Simulation summary

* hydroxylated α-Al2O3(0001), with 15.3 bridging OH per nm², band of the umbrella of CH3 bonded to C (2 modes per cell) at the reacting site after the step O-H* + Hf(MeCp)2Me(OMe) → O-Hf(MeCp)2(OMe)* + CH4, 1.4 nm² cell: rev-vdW-DF2 (remark: such values missed their lab check in r2SCAN+rVV10; the product may have lower forms) intensity-weighted mean harmonic frequency 1354 cm-1
* polar orthorhombic (Pca21) HfO₂ with Ce on 12.5% of the cation sites, σ = 0, single SQS configuration, Hf₂₈Ce₄O₆₄: r2SCAN+rVV10 (remark: not checked against measurements) K_VRH 221 GPa, shear modulus G (VRH) 109 GPa
* Al [Fm-3m], Ti-H pair (Ti on Al's site and interstitial H), 108-site supercell, 1.80 Å apart, sharing 3 host neighbours, H beside 3 Al: DFT-r2SCAN (remark: not checked against measurements) E_bind (> 0 attractive, < 0 repulsive) 0.286 eV
* Cu (copper) [Fm3̄m], compression ∥ [100], all other σ_ij = 0: DFT-r2SCAN transverse strain perpendicular to the loading direction and to [010] at 8% compressive strain 4.0 %, transverse strain perpendicular to the loading direction and to [010] at 8.3% compressive strain 4.2 %, transverse strain perpendicular to the loading direction and to [010] at 8.6% compressive strain 4.4 %, transverse strain perpendicular to the loading direction and to [010] at 10% compressive strain 5.2 %, transverse strain perpendicular to the loading direction and to [010] at 12% compressive strain 6.5 %
* m-Hf₀.₅Zr₀.₅O₂ (1̄11) slab in vacuum (P21/c, 8 cation layers), interleaved Hf and Zr planes, each face modified by 4 replacement(s) of one O with 2 F per 44 Å² cell: r2SCAN+rVV10 (remark: not checked against measurements; the k-mesh can miss a band edge) bulk-referenced EA on the higher-vacuum-level side of the slab 5.66 eV, bulk-referenced electron affinity (lower-vacuum-level side) 5.34 eV
* Si_3≡Si• centre near the interface of SiO₂ on Si₀.₇₅Ge₀.₂₅(001) strained to Si, 0.8 Å into the Si0.75Ge0.25 from interface 2, total charge 0, reaction: Si-H + H2O → Si-OH + H2: DFT-r2SCAN (remark: one path at one site in one model; not checked against measurements) initial state (IS) energy with the noninteracting neutral passivated defect and H₂O gas molecule as the reference 0.24 eV, energy at the top of the reaction barrier, taking the isolated uncharged passivated site plus H₂O in vacuum as zero 1.46 eV, E_FS relative to isolated neutral passivated site + H₂O(g) 0.04 eV
* the aqueous conversion of [Mn(C4H4O6)(H2O)3] (octahedral, sextet, ligand bound by 1 alcohol OH and 2 carboxyl O, protonated at alcohol O and coordinated alcohol O) to [Mn(C4H4O6)(H2O)4] (octahedral, sextet, ligand bound by 2 carboxyl O, protonated at alcohol O ×2), balanced by liquid water; ligand, in any protonation state: L-tartrate: LC-ωPBE-D3(BJ)/SMD//B3LYP-D4 with no outer waters (remark: not checked against measurements) change in standard Gibbs free energy at 25 °C 13.8 kJ/mol
* O vacancy near the interface of a-Al₂O₃ on In₂O₃(001) in the bixbyite (Ia-3) structure, 0.1 Å deep in the a-Al₂O₃ layer measured from interface 1, bonded to 2 Al and 2 In: DFT-HSE06 (remark: one site in one model; a nearby site is lower; a lower state of another sort isn't counted; includes a wider rearrangement of the stack; not converged with the cell's size; a lower structure may be missing; this method missed its lab check) disproportionation energy U_eff for 2 D^q → D^(q+1) + D^(q−1), q = +1 -0.32 eV
* initially bare bixbyite In2O3(111), after replacing 10.1 O per nm² by 2 F each, 1.78 nm² cell: HSE06//r2SCAN+rVV10 (remark: a rebuilt layer, which a real surface needn't reach) vacuum-referenced VBM of the slab's upper half -9.21 eV, E_CBM − E_vac for the slab's top half -5.29 eV
* a-InGaZnO₄ (cooling rate 3 K/ps), Ga atom (neighbours O at 1.85, 1.86, 1.86 and 1.87 Å; nearest metal Zn at 2.99 Å), pristine, quenched model 8: DFT-r2SCAN (remark: not checked against measurements; a learned potential made the glass) initial-state Ga 1s binding energy relative to the average for gallium in the defect-free film 0.00 eV
* gaseous chlorine monofluoride (ClF), Cl atom (bonded to F), single molecule in vacuum: r2SCAN ΔSCF on r2SCAN+rVV10 geometries Cl 2p3/2 CEBE (vs. vacuum, calibrated to one measured line) 209.36 eV, Cl 2p3/2 binding energy shift relative to Cl bonded to H in gas-phase HCl 1.97 eV, initial-state contribution to the Cl 2p3/2 core-level shift relative to Cl bonded to H in gas-phase HCl 1.91 eV, electronic relaxation part of the chlorine 2p3/2 XPS shift, referenced to Cl attached to H in HCl vapour 0.06 eV
* (La, P)-codoped t-HfO₂ (P42/nmc) with dopants on 9.38% and 9.38% of cation sites, respectively, σ = 0, single SQS configuration, Hf₂₆La₃P₃O₆₄: DFT (LDA) (remark: not checked against measurements; the tetragonal cell is distorted, and is tetragonal only on average) shortest axis of the pseudocubic unit cell 5.071 Å, length of the middle pseudocubic axis 5.089 Å, largest of the three pseudocubic cell lengths 5.140 Å
* amorphous In-Zn-O with In:Zn = 1:5, Zn atom (bonded to 4 O; to 5 O without the defect; 3.71 Å from the defect) at an O vacancy holding one H (charge +1; as H on metal; the missing O was bonded to 4 Zn; nearest metals Zn at 1.8 Å, Zn at 1.8 Å, Zn at 2.4 Å, Zn at 2.9 Å and Zn at 3.1 Å): DFT-r2SCAN (remark: such values missed their lab check; a learned potential made the glass) ⁶⁷Zn C_Q 25.1 MHz, η_Q 0.73
* silicon-I, substitutional In impurity, net spin moment: 1 μB for charge 0, 0 μB for charge -1: DD-r2SCAN (remark: depends on the cell's size; such values missed their lab check) vertical optical emission energy, conduction band to defect, charge 0 before capture 0.97 eV, vertical absorption energy for exciting an electron from the defect at charge -1 to the conduction band 1.03 eV, E_em for hole capture at q = -1 (vertical, if radiative) 0.12 eV, vertical excitation energy from the VBM to the defect level, initial charge state 0 0.18 eV
* one Cr atom on an unsupported 1H-MoS₂ monolayer in which a single Mo is replaced with Re: rev-vdW-DF2 on r2SCAN+rVV10 geometries (remark: not checked against measurements; the top is a crossing of two electronic states; assumes that the spin changes freely) cross-layer diffusion barrier starting at the landing site 1.06 eV
* gas-phase dissociative electron attachment e⁻ + OiPr → Me2CO + H⁻, parent molecule: isopropoxyl radical: r2SCAN-D4//ωB97X-D3(BJ) (remark: not checked against measurements) 0 K thermochemical threshold energy -0.10 eV